HSE06 run on InGa3Al2N6 in P2, neutral N vacancy (next to 1 Al, 2 Ga and 1 In), 24-atom cell, from the pure elements (remark: doubtful: it includes the strain energy of another functional's geometry) finished: E_f = 3.61 eV
rev-vdW-DF2 run on AuCu₅Sn₅Bi intermetallic in P1, #1, neutral Au self-interstitial, 24-atom cell, μi = μi(pure element) (remark: doubtful: it includes the strain energy of another functional's geometry) finished: E_f = 0.66 eV
PBEsol run on Fe2SnBiO6 in R3, neutral Bi-on-Sn antisite, 40-atom cell, from the pure elements (remark: not the ground state) finished: E_f = 0.89 eV
r²SCAN+rVV10 run on platinum nickel silicide PtNi₃Si₅ in P3m1, #156, neutral Ni-site vacancy (next to 4 Si), 36-atom cell, μi = μi(pure element) finished: E_f = 0.65 eV
HSE06 run on Ti5CrC2N4 in P1, neutral Ti vacancy (site 1 of 5), 24-atom cell, from the pure elements (remark: doubtful: it includes the strain energy of another functional's geometry) finished: E_f = 5.26 eV
PBEsol+D3(BJ) run on Al₆P₂As₃Sb in Pmm2, #25, neutral P-site vacancy (site 2 of 2), 24-atom cell, μi = μi(pure element) (remark: doubtful: it includes the strain energy of another functional's geometry) finished: E_f = 4.04 eV
BEEF-vdW run on Nb₂Ru₃In intermetallic in P4/mmm, #123, neutral In-site vacancy, 24-atom cell, μi = μi(pure element) (remark: doubtful: it includes the strain energy of another functional's geometry) finished: E_f = 1.21 eV
r2SCAN run on NaGeCl₃ in R3c, #161, neutral Ge-site vacancy, 30-atom cell, μi = μi(pure element) finished: E_f = 1.05 eV
PBEsol run on ordered In₀.₈₇₅Al₀.₁₂₅As in R3m, #160, neutral In-site vacancy (site 5 of 7), 48-atom cell, μi = μi(pure element) (remark: doubtful) finished: E_f = 3.14 eV
AM05 run on BaGeAs₂O₈ in C2/m, #12, neutral As-site vacancy, 36-atom cell, μi = μi(pure element) (remark: doubtful: it includes the strain energy of another functional's geometry) finished: E_f = 8.03 eV
HSE06 run on strontium copper silicide SrCuSi₃ in I4mm, #107, neutral Sr-site vacancy, 25-atom cell, μi = μi(pure element) (remark: doubtful: it includes the strain energy of another functional's geometry) finished: E_f = 3.15 eV
r²SCAN+SOC run on CsIn3 in F222, neutral In vacancy (6-fold site), 24-atom cell, In-rich (remark: doubtful: it includes the strain energy of another functional's geometry) finished: E_f = 1.39 eV
SevenNet-0 (machine-learned potential) run on ordered Ba₀.₇₅Ca₀.₂₅F₂ in I4/mmm, #139, neutral F-site vacancy, 24-atom cell, μi = μi(pure element) finished: E_f = 5.09 eV
PET-MAD-S 1.6 (machine-learned potential) run on In4Al3Sb7 in Imm2, neutral In vacancy (site 1 of 2), 28-atom cell, from the pure elements finished: E_f = 2.90 eV
HSE06 run on lanthanum rhodium aluminum germanide La₂RhAl₄Ge₂ in C2/m, #12, neutral Ge-site vacancy, 36-atom cell, μi = μi(pure element) (remark: doubtful: it includes the strain energy of another functional's geometry) finished: E_f = 2.44 eV
r²SCAN+D3(BJ) run on lithium zinc chloride LiZnCl₃ in C2/m, #12, neutral interstitial Xe, 30-atom cell, μi = μi(pure element) finished: E_f = 2.05 eV